Ag1 Cl4 Cu2 (space group P-42m, no. 111), at 1 GPa by r2SCAN+rVV10 -> calculated Eg 0.0 eV
S4 Se6 Ti5 (space group C2/m, no. 12), C2/m order with 53% unlike pairs by rSCAN -> calculated Eg 0.0 eV
MnCdAl2 (space group I4/mmm) by PBEsol -> atomic volume 15 Å³ per atom
cubic spinel Ge3N4, -2.4% biaxial strain in the (110) plane by PBEsol -> atomic volume 10 Å³ per atom
Re1 S1 Te1 (space group P6_3mc, no. 186) by LDA -> density of states N(E) averaged over approximately EF ± 0.2 eV 0.784 states/eV per atom
Co4 Ir2 Mo1 Ta1 (space group Cmmm, no. 65) by PBEsol -> atomic volume 12 Å³ per atom
F6 Ru1 Y1 (space group R-3m, no. 166), on the lattice of RuAuF6 by r2SCAN -> density of states N(E) averaged over approximately EF ± 0.2 eV 0.692 states/eV per atom, electron spin polarization in an energy window around EF -100 %
Ir4 Ni1 Rh5 (space group P4/mmm, no. 123), -1.5% uniaxial strain along [001] by r2SCAN -> atomic volume 14 Å³ per atom
Hg3 Mg3 Se5 Te1 (space group P3m1, no. 156) by TM -> atomic volume 28 Å³ per atom
Ca2 O6 Sn1 Ta1 (space group R3, no. 146) by MS-PBEl (remark: doubtful: it includes the strain energy of another functional's geometry) -> E_f -2.5 eV atom⁻¹
CaAl2P2 (space group P63/mmc) by MACE-MPA-0 (machine-learned potential) -> stiffness matrix element C44 43.20 GPa, Voigt-Reuss-Hill Poisson ratio ν_VRH 0.237, polycrystalline longitudinal sound velocity 7.319 km/s, polycrystalline shear wave velocity 4.294 km/s, θD from elastic constants 510.4 K
La4 Mg4 N4 O3 S1 (space group Cm, no. 8), +3% biaxial strain in the (001) plane by PET-OMAD-S+D3(BJ) (machine-learned potential) -> E(ε) − E(0) 9.260 meV per atom, mean in-plane normal stress in the tension-positive convention 2.285 GPa